* Si7C5Ge2 (Imm2), neutral Si interstitial, 28-atom cell, from the pure elements: MACE-MPA-0 (machine-learned potential) E_f 2.6 eV
* scandium(III) bromide (ScBr3), 2D sheet: r²SCAN+D3(BJ)-ATM ionization energy 7.6 eV
* BaMn3As3 (P6_3/m), (10-10) face, 15.0 Å thick: PET-OMat-S (machine-learned potential) surface energy 0.3 J/m²
* Ti2MnPt2PdAl2 (P-4m2), neutral Pt-on-Pd antisite (PtPd), 32-site supercell: PBEsol+DMFT largest long-lived d-shell local moment in the paramagnetic state 0.464 μB, maximum instantaneous local moment of a d shell 1.948 μB
* akimotoite (magnesium metasilicate), substitutional Au on the Si site (AuSi), 25% Au substitution: DD-r²SCANH (remark: doubtful) theoretical maximum bandgap in the neighbourhood of the Fermi energy 3.925 eV; vs lab value: undoped MgSiO3 (enstatite, Pbca): band gap = 8.8 eV (300 K, normal-incidence specular reflectance)
* TiIrCoAl (P4mm), (110) face, 6.4 Å thick: HSE03 theoretical energy gap 0.0 eV
* Ti3Al (P63/mmc): HSE06 theoretical energy gap 0.0 eV; vs lab value: band gap = 0 eV (metallic, no gap)
* Ba2F2BrI (P4mm), substitutional Te on the Br site (TeBr), 1 in every 4 substituted: PBEsol (remark: doubtful: two programs disagree under PBEsol) largest single-site spin moment (m_max) 0.647 μB
* HfAsO4F (C2/m), neutral As self-interstitial (As_i), 28-site supercell: HSE06 theoretical maximum bandgap in the neighbourhood of the Fermi energy 1.941 eV, theoretical HOMO-LUMO energy gap ΔE_HL 1.941 eV, net spin magnetisation per cell 1 μB, largest single-site spin moment (m_max) 0.199 μB
* NbAu2 (P6/mmm), substitutional Sb on the Au site (SbAu), 1 in every 18 substituted: r²SCAN (remark: doubtful) substitution energy 1.6 eV
* InSnCrF6 (P3), 2D sheet, layer number N = 1: MS1 largest single-site spin moment (m_max) 2.845 μB
* Sc2RuCo (P4/mmm), (110) surface, 11.1 Å film: r²SCAN ⟨d_NN⟩ 2.648 Å, geometric slab thickness excluding atomic radii 8.877 Å, shortest interatomic distance d_min 2.548 Å
* ZrNi2Ge3 (I4/mmm), (001) face, 11.9 Å thick: SOGGA work function Φ 5.1 eV
* scheelite hafnium germanate, substitutional Re on the Hf site (ReHf), 1 in every 10 substituted: r²SCAN (remark: doubtful) theoretical maximum bandgap in the neighbourhood of the Fermi energy 2.290 eV
* Y2MnNi3Ga4 (P-4m2), neutral Ga vacancy defect (VGa) (site 2 of 3), relative to the pure elements, supercell of 30 atoms: r²SCAN+rVV10 (remark: doubtful: it includes the strain energy of another functional's geometry) E_f 2.0 eV
* Hf3C2Si (P63/mmc): HSE06 B_0 190 GPa
* Y3Ag8 (C2/m): MS0 (remark: doubtful: it includes the strain energy of another functional's geometry) formation energy from the elements -0.3 eV/atom
* In3Ga3Al2N8 (C222): MGGAC theoretical maximum bandgap in the neighbourhood of the Fermi energy 1.691 eV, theoretical HOMO-LUMO energy gap ΔE_HL 1.691 eV
* NbW3S4Se4 (P-6m2), neutral Se vacancy defect (VSe) (site 1 of 2), 36-site supercell: r²SCAN+rVV10 mean outward displacement of first-shell atoms from the defect site -0.077 Å, largest displacement magnitude among host-lattice atoms 0.090 Å
* W2PtPd3, (110) film, about 9 Å thick (on the ordered crystal's own axes): HSE06 work function Φ 5.2 eV
* Ti6In2O (P-3m1), (10-10) face, 15.2 Å thick: PBEsol work function Φ 4.2 eV
* Sc2ZrPd3 (P4/mmm), neutral Zr vacancy, 24-atom cell, from the pure elements: PBEsol (remark: doubtful) E_f 2.1 eV
* magnesium orthogermanate (Mg2GeO4) (Fddd), (001) face, 5.4 Å thick: HSE06 theoretical energy gap 4.5 eV; vs lab value: Mg2GeO4 (spinel, Fd-3m): optical gap = 5.1 eV (film, spectroscopic ellipsometry)
* Y9Zn2Ga (Cmmm): HSE06 formation energy from the elements -0.2 eV/atom